DFT results

With r²SCAN, we obtain for Mg2SiGeO6 (space group No. 12) a V/N of 8.6 Å^3/atom.

Calculations on Mg3Au2In (space group No. 123) with PBEsol yield a V/N of 19.0 Å^3/atom.

Calculations on Mg6GeO8 (space group No. 225) with r²SCAN yield a V/N of 9.9 Å^3/atom.

Calculations on FePtCo2Mn8 (space group No. 6) with r²SCAN (remark: doubtful) yield a V/N of 14.1 Å^3/atom.